Simulation summary

Task: estimate the r2SCAN on r2SCAN+rVV10 geometries result for a surface Ti atom (bonded to H and 8 Si, and to C and Al of the adsorbate; 0.1 Å above the adsorbate-free surface's top heavy atom) beside intact adsorbed AlMe3 on clean C54-TiSi$_2$(001) slab (coverage 0.64 per nm²) (remark: the thin slab distorts; the surface is metastable, as it has a lower form; a bond of the surface opens).
Answer: Bader charge on Ti in the ground state 1.30 e and Bader charge on core-ionised Ti, counting the hole's positive charge 0.91 e

Task: estimate the r2SCAN on r2SCAN+rVV10 geometries result for a surface Ti atom (bonded to 5 N, and to O of the adsorbate; 0.2 Å above the adsorbate-free surface's top heavy atom) beside intact adsorbed MeCHO on bare TiN(100) (coverage 0.86 per nm²).
Answer: Bader charge on Ti in the ground state 2.01 e and Bader charge on core-ionised Ti, counting the hole's positive charge 1.65 e